Crystal & Case & Method & Remark & Vertical PL energy, conduction band electron captured by the defect at q = +1 [eV] \\
\hline
monoclinic hafnium(IV) oxide & substitutional Ag on the Hf site (AgHf), net magnetization 0 μB (q = +1), 1 μB (q = 0) & HISS & one charge is never the lowest (negative U); such values missed their lab check & 3.04 \\